DFT results

r2SCAN ΔSCF on r2SCAN+rVV10 geometries predicts that a surface Ru atom (bonded to 3 H and 9 Ru, and to C of the adsorbate; level with the adsorbate-free surface's top heavy atom) beside reacted C2H2 (turned into C2H3 (with H from the slab, on Ru)) on Ru(0001)-(1×1)-H with H in all fcc hollows (at a coverage of 0.99/nm²) (remark: other products may be lower) has a core-level Ru 3d5/2 binding energy (from the Fermi level, calibrated to one measured line) of 279.89 eV, a core-level Ru 3d5/2 binding-energy shift (relative to the substrate's own line) of -0.10 eV, an initial-state part of the Ru 3d5/2 shift (relative to the substrate's own line) of -0.01 eV and a final-state (screening) part of the Ru 3d5/2 shift (relative to the substrate's own line) of -0.09 eV.